Simulation summary

r2SCAN meta-GGA run on Sr₄Mg₃ [I4/mmm, tetragonal] finished: mean imaginary part of the interband dielectric function from 800 to 2500 nm = 30
r2SCAN meta-GGA run on Mg5Ag2In [I4/mcm] finished: mean imaginary part of the interband dielectric function from 800 to 2500 nm = 85